Calculated properties

In0.4375Ga0.5625As0.625P0.375/AlxGa1−xAs (x = 0.4375), pseudomorphic on GaAs(001)
functional: HSE06 + spin-orbit coupling
conduction band offset (Al0.4375Ga0.5625As relative to In0.4375Ga0.5625As0.625P0.375): 0.521 eV
valence band offset (In0.4375Ga0.5625As0.625P0.375 relative to Al0.4375Ga0.5625As): 0.194 eV
calculated band gap Eg of In0.4375Ga0.5625As0.625P0.375: 1.20 eV
calculated band gap Eg of Al0.4375Ga0.5625As: 1.92 eV

Si1−xGex (x = 0.21875)/Si1−xGex (x = 0.09375), pseudomorphic on Si0.75Ge0.25(001)
functional: HSE06 + spin-orbit coupling
conduction band offset (Si0.90625Ge0.09375 relative to Si0.78125Ge0.21875): -0.108 eV
valence band offset (Si0.78125Ge0.21875 relative to Si0.90625Ge0.09375): 0.0709 eV
calculated band gap Eg of Si0.78125Ge0.21875: 1.02 eV
calculated band gap Eg of Si0.90625Ge0.09375: 0.986 eV

InAs/InAs1−xPx (x = 0.375), pseudomorphic on InAs0.75P0.25(001)
functional: HSE06 + spin-orbit coupling
conduction band offset (InAs0.625P0.375 relative to InAs): 0.170 eV
valence band offset (InAs relative to InAs0.625P0.375): 0.161 eV
calculated band gap Eg of InAs: 0.308 eV
calculated band gap Eg of InAs0.625P0.375: 0.638 eV

ZnxCd1−xSe (x = 0.5625)/MgSe1−xTex (x = 0.25), pseudomorphic on InP(001)
functional: HSE06 + spin-orbit coupling
conduction band offset (MgSe0.75Te0.25 relative to Zn0.5625Cd0.4375Se): 0.916 eV
valence band offset (Zn0.5625Cd0.4375Se relative to MgSe0.75Te0.25): 0.143 eV
calculated band gap Eg of Zn0.5625Cd0.4375Se: 1.78 eV
calculated band gap Eg of MgSe0.75Te0.25: 2.84 eV

InxGa1−xAs (x = 0.8125)/Al0.1875Ga0.8125As0.125Sb0.875, pseudomorphic on InAs(001)
functional: HSE06 + spin-orbit coupling
conduction band offset (Al0.1875Ga0.8125As0.125Sb0.875 relative to In0.8125Ga0.1875As): 0.878 eV
valence band offset (In0.8125Ga0.1875As relative to Al0.1875Ga0.8125As0.125Sb0.875): -0.403 eV
calculated band gap Eg of In0.8125Ga0.1875As: 0.262 eV
calculated band gap Eg of Al0.1875Ga0.8125As0.125Sb0.875: 0.737 eV

β-Al0.25In0.25Ga1.5O3/β-Al0.75In0.5Ga0.75O3 on β-Ga2O3(001)
functional: a dielectric-dependent hybrid + spin-orbit coupling
conduction band offset (β-Al0.75In0.5Ga0.75O3 relative to β-Al0.25In0.25Ga1.5O3): 0.0601 eV
calculated band gap Eg of β-Al0.25In0.25Ga1.5O3: 5.04 eV
calculated band gap Eg of β-Al0.75In0.5Ga0.75O3: 4.99 eV

Al0.625Ga0.375N/GaN on Al0.3125Ga0.6875N(10−10)
functional: HSE06 + spin-orbit coupling
conduction band offset (GaN relative to Al0.625Ga0.375N): -0.645 eV
calculated band gap Eg of Al0.625Ga0.375N: 4.51 eV
calculated band gap Eg of GaN: 3.33 eV

In0.5Ga0.5As0.75P0.25/AlxGa1−xAs (x = 0.5), pseudomorphic on GaAs(001)
functional: HSE06 + spin-orbit coupling
conduction band offset (Al0.5Ga0.5As relative to In0.5Ga0.5As0.75P0.25): 0.601 eV
valence band offset (In0.5Ga0.5As0.75P0.25 relative to Al0.5Ga0.5As): 0.325 eV
calculated band gap Eg of In0.5Ga0.5As0.75P0.25: 1.03 eV
calculated band gap Eg of Al0.5Ga0.5As: 1.96 eV

β-AlxIn1−xGaO3 (x = 0.75)/β-(AlxIn1−x)2O3 (x = 0.75), pseudomorphic on β-Al1.5In0.5O3(001)
functional: a dielectric-dependent hybrid + spin-orbit coupling
conduction band offset (β-Al1.5In0.5O3 relative to β-Al0.75In0.25GaO3): 0.396 eV
calculated band gap Eg of β-Al0.75In0.25GaO3: 5.49 eV
calculated band gap Eg of β-Al1.5In0.5O3: 6.10 eV

PbSnO3/AgTaO3, pseudomorphic on KNb0.5Sb0.5O3(001)
functional: a dielectric-dependent hybrid + spin-orbit coupling
remark: this method failed a lab check: barrier for electrons
conduction band offset (AgTaO3 relative to PbSnO3): 0.154 eV

β-Al0.25Ga1.75O3/β-Al1.25Ga0.75O3 on β-AlIn0.25Ga0.75O3(−201)
functional: a dielectric-dependent hybrid + spin-orbit coupling
conduction band offset (β-Al1.25Ga0.75O3 relative to β-Al0.25Ga1.75O3): 0.870 eV
calculated band gap Eg of β-Al0.25Ga1.75O3: 5.29 eV
calculated band gap Eg of β-Al1.25Ga0.75O3: 6.42 eV

HgxCd1−xTe (x = 0.6875)/Hg0.375Zn0.1875Cd0.4375Se0.125Te0.875, pseudomorphic on CdTe(001)
functional: HSE06 + spin-orbit coupling
conduction band offset (Hg0.375Zn0.1875Cd0.4375Se0.125Te0.875 relative to Hg0.6875Cd0.3125Te): 0.313 eV
valence band offset (Hg0.6875Cd0.3125Te relative to Hg0.375Zn0.1875Cd0.4375Se0.125Te0.875): 0.127 eV
calculated band gap Eg of Hg0.6875Cd0.3125Te: 0.105 eV
calculated band gap Eg of Hg0.375Zn0.1875Cd0.4375Se0.125Te0.875: 0.546 eV

Si0.71875Ge0.28125/Si0.40625Ge0.53125Sn0.0625 on Si0.625Ge0.375(001)
functional: HSE06 + spin-orbit coupling
conduction band offset (Si0.40625Ge0.53125Sn0.0625 relative to Si0.71875Ge0.28125): 0.176 eV
valence band offset (Si0.71875Ge0.28125 relative to Si0.40625Ge0.53125Sn0.0625): -0.441 eV
calculated band gap Eg of Si0.71875Ge0.28125: 0.959 eV
calculated band gap Eg of Si0.40625Ge0.53125Sn0.0625: 0.694 eV

β-(AlxGa1−x)2O3 (x = 0.125)/β-Al1.25In0.25Ga0.5O3, pseudomorphic on β-Ga2O3(−201)
functional: a dielectric-dependent hybrid + spin-orbit coupling
conduction band offset (β-Al1.25In0.25Ga0.5O3 relative to β-Al0.25Ga1.75O3): 0.617 eV
calculated band gap Eg of β-Al0.25Ga1.75O3: 5.25 eV
calculated band gap Eg of β-Al1.25In0.25Ga0.5O3: 5.96 eV

Si1−xGex (x = 0.625)/Si1−xGex (x = 0.5), pseudomorphic on Si0.875Ge0.125(001)
functional: HSE06 + spin-orbit coupling
conduction band offset (Si0.5Ge0.5 relative to Si0.375Ge0.625): -0.0465 eV
valence band offset (Si0.375Ge0.625 relative to Si0.5Ge0.5): 0.135 eV
calculated band gap Eg of Si0.375Ge0.625: 0.754 eV
calculated band gap Eg of Si0.5Ge0.5: 0.842 eV

InxAl1−xAs (x = 0.5)/In0.125Ga0.875As0.125Sb0.875, pseudomorphic on InP(001)
functional: HSE06 + spin-orbit coupling
conduction band offset (In0.125Ga0.875As0.125Sb0.875 relative to In0.5Al0.5As): 0.202 eV
valence band offset (In0.5Al0.5As relative to In0.125Ga0.875As0.125Sb0.875): -1.11 eV
calculated band gap Eg of In0.5Al0.5As: 1.43 eV
calculated band gap Eg of In0.125Ga0.875As0.125Sb0.875: 0.517 eV

LaGaO3/BaxSr1−xTiO3 (x = 0.5), pseudomorphic on Ba0.5Sr0.5TiO3(001)
functional: a dielectric-dependent hybrid + spin-orbit coupling
remark: this method failed a lab check: barrier for electrons
conduction band offset (Ba0.5Sr0.5TiO3 relative to LaGaO3): -1.98 eV

ZnxCd1−xTe (x = 0.4375)/MgTe, pseudomorphic on Zn0.5Cd0.5Te(001)
functional: HSE06 + spin-orbit coupling
conduction band offset (MgTe relative to Zn0.4375Cd0.5625Te): 0.814 eV
valence band offset (Zn0.4375Cd0.5625Te relative to MgTe): 0.708 eV
calculated band gap Eg of Zn0.4375Cd0.5625Te: 1.50 eV
calculated band gap Eg of MgTe: 3.02 eV

InxGa1−xAs (x = 0.75)/AlAs, pseudomorphic on In0.3Ga0.7As(001)
functional: HSE06 + spin-orbit coupling
conduction band offset (AlAs relative to In0.75Ga0.25As): 0.719 eV
valence band offset (In0.75Ga0.25As relative to AlAs): 0.621 eV
calculated band gap Eg of In0.75Ga0.25As: 0.467 eV
calculated band gap Eg of AlAs: 1.81 eV

AlP0.75Sb0.25/In0.125Ga0.875P on AlAs0.0625P0.9375(001)
functional: HSE06 + spin-orbit coupling
conduction band offset (In0.125Ga0.875P relative to AlP0.75Sb0.25): 0.625 eV
valence band offset (AlP0.75Sb0.25 relative to In0.125Ga0.875P): 0.364 eV
calculated band gap Eg of AlP0.75Sb0.25: 1.20 eV
calculated band gap Eg of In0.125Ga0.875P: 2.19 eV

AlxGa1−xN (x = 0.1875)/AlxGa1−xN (x = 0.5), pseudomorphic on Al0.1875Ga0.8125N(10−10)
functional: HSE06 + spin-orbit coupling
conduction band offset (Al0.5Ga0.5N relative to Al0.1875Ga0.8125N): 0.325 eV
calculated band gap Eg of Al0.1875Ga0.8125N: 3.62 eV
calculated band gap Eg of Al0.5Ga0.5N: 4.11 eV

Zn0.9375Cd0.0625S0.25Se0.75/AlP on GaAs0.5P0.5(110)
functional: HSE06 + spin-orbit coupling
remark: this method failed a lab check: barrier for electrons
conduction band offset (AlP relative to Zn0.9375Cd0.0625S0.25Se0.75): -0.154 eV

In0.875Ga0.125As/In0.3125Al0.4375Ga0.25As0.5Sb0.5 on In0.375Al0.625As(001)
functional: HSE06 + spin-orbit coupling
conduction band offset (In0.3125Al0.4375Ga0.25As0.5Sb0.5 relative to In0.875Ga0.125As): 0.966 eV
valence band offset (In0.875Ga0.125As relative to In0.3125Al0.4375Ga0.25As0.5Sb0.5): -0.219 eV
calculated band gap Eg of In0.875Ga0.125As: 0.376 eV
calculated band gap Eg of In0.3125Al0.4375Ga0.25As0.5Sb0.5: 1.12 eV

AlxGa1−xAs (x = 0.25)/Al0.0625Ga0.9375As0.75Sb0.25, pseudomorphic on GaAs(001)
functional: HSE06 + spin-orbit coupling
conduction band offset (Al0.0625Ga0.9375As0.75Sb0.25 relative to Al0.25Ga0.75As): -0.0977 eV
valence band offset (Al0.25Ga0.75As relative to Al0.0625Ga0.9375As0.75Sb0.25): -0.500 eV
calculated band gap Eg of Al0.25Ga0.75As: 1.62 eV
calculated band gap Eg of Al0.0625Ga0.9375As0.75Sb0.25: 1.03 eV

InxGa1−xAs (x = 0.4375)/InAs1−xPx (x = 0.75), pseudomorphic on In0.375Al0.625As(001)
functional: HSE06 + spin-orbit coupling
conduction band offset (InAs0.25P0.75 relative to In0.4375Ga0.5625As): 0.153 eV
valence band offset (In0.4375Ga0.5625As relative to InAs0.25P0.75): 0.235 eV
calculated band gap Eg of In0.4375Ga0.5625As: 0.719 eV
calculated band gap Eg of InAs0.25P0.75: 1.11 eV

NaSbO3/AgTaxNb1−xO3 (x = 0.25), pseudomorphic on NaSbO3(001)
functional: a dielectric-dependent hybrid + spin-orbit coupling
remark: this method failed a lab check: barrier for electrons
conduction band offset (AgTa0.25Nb0.75O3 relative to NaSbO3): 0.283 eV

InAs/In0.5Al0.5As0.75Sb0.25, pseudomorphic on In0.75Al0.25As(001)
functional: HSE06 + spin-orbit coupling
conduction band offset (In0.5Al0.5As0.75Sb0.25 relative to InAs): 0.720 eV
valence band offset (InAs relative to In0.5Al0.5As0.75Sb0.25): 0.0582 eV
calculated band gap Eg of InAs: 0.316 eV
calculated band gap Eg of In0.5Al0.5As0.75Sb0.25: 1.09 eV

In0.9375Al0.0625As/In0.125Al0.875Sb on In0.125Al0.875Sb(110)
functional: HSE06 + spin-orbit coupling
conduction band offset (In0.125Al0.875Sb relative to In0.9375Al0.0625As): 1.59 eV
valence band offset (In0.9375Al0.0625As relative to In0.125Al0.875Sb): -0.187 eV
calculated band gap Eg of In0.9375Al0.0625As: 0.0907 eV
calculated band gap Eg of In0.125Al0.875Sb: 1.49 eV

Hg0.625Zn0.375S0.8125Te0.1875/ZnxCd1−xS (x = 0.0625), pseudomorphic on Zn0.0625Cd0.9375S(110)
functional: HSE06 + spin-orbit coupling
conduction band offset (Zn0.0625Cd0.9375S relative to Hg0.625Zn0.375S0.8125Te0.1875): 0.499 eV
valence band offset (Hg0.625Zn0.375S0.8125Te0.1875 relative to Zn0.0625Cd0.9375S): 0.762 eV
calculated band gap Eg of Hg0.625Zn0.375S0.8125Te0.1875: 0.887 eV
calculated band gap Eg of Zn0.0625Cd0.9375S: 2.15 eV

InxAl1−xAs (x = 0.75)/In0.375Al0.4375Ga0.1875As0.75Sb0.25, pseudomorphic on In0.75Al0.25As(001)
functional: HSE06 + spin-orbit coupling
conduction band offset (In0.375Al0.4375Ga0.1875As0.75Sb0.25 relative to In0.75Al0.25As): 0.328 eV
valence band offset (In0.75Al0.25As relative to In0.375Al0.4375Ga0.1875As0.75Sb0.25): -0.181 eV
calculated band gap Eg of In0.75Al0.25As: 0.851 eV
calculated band gap Eg of In0.375Al0.4375Ga0.1875As0.75Sb0.25: 0.998 eV

InxGa1−xAs (x = 0.6875)/In0.25Al0.75As0.875Sb0.125, pseudomorphic on In0.625Al0.375As(001)
functional: HSE06 + spin-orbit coupling
conduction band offset (In0.25Al0.75As0.875Sb0.125 relative to In0.6875Ga0.3125As): 0.938 eV
valence band offset (In0.6875Ga0.3125As relative to In0.25Al0.75As0.875Sb0.125): 0.179 eV
calculated band gap Eg of In0.6875Ga0.3125As: 0.464 eV
calculated band gap Eg of In0.25Al0.75As0.875Sb0.125: 1.58 eV

GaP1−xSbx (x = 0.6875)/InxAl1−xP (x = 0.0625), pseudomorphic on In0.0815Ga0.9185As(110)
functional: HSE06 + spin-orbit coupling
conduction band offset (In0.0625Al0.9375P relative to GaP0.3125Sb0.6875): -0.118 eV
valence band offset (GaP0.3125Sb0.6875 relative to In0.0625Al0.9375P): 1.62 eV
calculated band gap Eg of In0.0625Al0.9375P: 2.01 eV